First-principles data

## Cs₂LiMnC₆N₆ in Fm-3m, #225, -3% uniaxial deformation along [110]
DFT (LDA) results
net moment: 0.12 μB per atom

## La3Ru4Fe4B6 in Fmm2
DFT-PBEsol results
net moment: 0.16 μB per atom

## Mn6AuGaC2 in P4/mmm, +1% biaxial strain in the (100) plane
WC results
net moment: 1.38 μB per atom

## Mn₂SeTe in P-6m2, #187
TPSS results
net moment: 0.00 μB per atom

## CrO2 in Pnma, spins ferromagnetic
DFT-PBE results
net moment: 0.67 μB per atom
experimental value: CrO2 (P42/mnm): saturation moment per atom = 0.667 μB (0 K)

## iron orthovanadate-II, +2.25% shear deformation between [001] and [010]
AM05+U results
remark: not the ground state
net moment: 0.83 μB per atom

## Fe₃O₅ in Amm2, #38
DFT-PBE results
net moment: 0.81 μB per atom

## alpha-bismuth iron oxide, (0001) in-plane biaxial strain of +1.2%
mBJ results
net moment: 0.00 μB per atom
experimental value: BiFeO3 (perovskite): saturation moment per atom = 0.01 μB (in a saturating field, 5 K, weak ferromagnetism of canted antiferromagnet, epitaxial film, SQUID magnetometry)

## AgV₂Sb₃ in P-4m2, #115, in the AgHf₂Sb₃ lattice
DFT-PBE results
net moment: 0.43 μB per atom

## FeCo₂Ni in I4/mmm, #139
DFT-PBE results
net moment: 1.62 μB per atom

## CaMn₂Sb₂ in P-3m1, #164, at 2 gigapascals
DFT-PBEsol results
net moment: 0.00 μB per atom

## Pd₂CrO₄ in Fd-3m, #227
PBE+U results
net moment: 0.00 μB per atom

## WMn in Cmmm, #65
vdW-DF-cx results
net moment: 0.61 μB per atom

## TiTaO₄ in I-4m2, #119
DFT-HSE06 results
net moment: 0.15 μB per atom

## Cs₄Fe₂S₅ in Cm, #8
DFT-r2SCAN results
remark: not the ground state
net moment: 0.73 μB per atom

## Li4V3Mn3O12 in F222
PBE+U results
net moment: 0.73 μB per atom

## CuCrAsCl in R3m, #160, in the CuCrAsBr lattice
DFT-PBE results
net moment: 0.75 μB per atom

## Fe₃In in Pm-3m, #221
DFT-PBEsol results
net moment: 1.75 μB per atom

## Sr3FeNiO6 in R-3c
PBE+U results
net moment: 0.36 μB per atom

## Pb₂HfRuO₆ in Fm-3m, #225, +2.25% uniaxial deformation along [110]
DFT-PBEsol results
net moment: 0.20 μB per atom

## Sr₃CrO₅ in I4/mcm, #140
DFT-r2SCAN results
net moment: 0.22 μB per atom

## CoI2 in R-3m
rev-vdW-DF2 results
net moment: 0.33 μB per atom

## ReMn₅Pt₂ in P4/mmm, #123, (001) in-plane biaxial strain of -3%
DFT-PBE results
net moment: 0.34 μB per atom

## Ruddlesden–Popper Sr₂FeO₃F, (001) in-plane biaxial strain of +1%
DFT-PBE results
net moment: 0.62 μB per atom

## Li2FeTe2 in P-4m2, spins ferromagnetic
DFT-r2SCAN results
net moment: 0.80 μB per atom

## AuInCr₄Se₈ in F-43m, #216, in the AuInCr₄S₈ lattice
DFT-r2SCAN results
net moment: 0.86 μB per atom

## Fe2Co2N in P4/mmm, -3.6% biaxial strain in the (001) plane, other dimensions held
DFT-PBE results
net moment: 1.44 μB per atom

## VSe2, sheet, -1.5% uniaxial strain along a shortest lattice vector
DFT-PBE results
remark: doubtful
net moment: 0.23 μB per atom

## Na₄CuPdF₈ in P-1, #2, biaxially strained by +2.4% in the (001) plane, cell otherwise fixed
DFT-HSE06 results
net moment: 0.07 μB per atom

## Cs₂Cu₂Cl₃Br₃ in Cm, #8, +0.8% uniaxial deformation along [010]
DFT-PBEsol results
remark: doubtful
net moment: 0.19 μB per atom

## EuSrSe₂ in P4/mmm, #123
PBE+U results
net moment: 1.75 μB per atom

## NbVS₄ in P-6m2, #187
LDA (VWN) results
net moment: 0.11 μB per atom